Formula & Space group & Theory & Remark & Result \\
\hline
Mn$_7$Pt & P$\bar{6}$m2 & PBEsol & - & mean density of states in a window of roughly ±0.2 eV centred on E$_F$ 1.216 states/eV per atom; G$_{VRH}$ 166.1 GPa; aggregate Young's modulus Y (VRH) 422.7 GPa; C$_{11}$ 529.3 GPa; C$_{12}$ 217.2 GPa; C$_{13}$ 176.5 GPa \\
Au$_3$Li$_2$Gd & P4/mmm & PBEsol & without LO-TO splitting & highest optical phonon frequency at Γ 380 cm⁻¹ \\